Computed values

L12 MgPt₃, (111) surface, 11.3 Å thick film by HSE06 → density of states within about 0.2 eV of the Fermi energy 0.691 states/eV per atom
Zr2PtGe2 in P4/mbm, (100) surface, 9.8 Å film by BEEF-vdW → density of states within about 0.2 eV of the Fermi energy 0.670 states/eV per atom